Computed values

formula & space group & functional & remark & calculated energy gap [eV] & expt. \\
\hline
Ga$_3$O$_7$P & R3m, No. 160 & r2SCAN+rVV10 & - & 4.24 & - \\
Ga$_2$Cu$_2$SeS$_3$ & C2, No. 5 & HSE06 & - & 1.93 & CuGaS1.5Se0.5 (alloy, I-42d): optical gap = 2.14 eV (temperature not clearly stated, probably 77 K, absorption) \\
P$_2$H & C2/m, No. 12 & DD-r2SCANH & - & 2.59 & - \\
HoBr2F & P63/mmc & HSE06 & 4f levels left out & 5.06 & - \\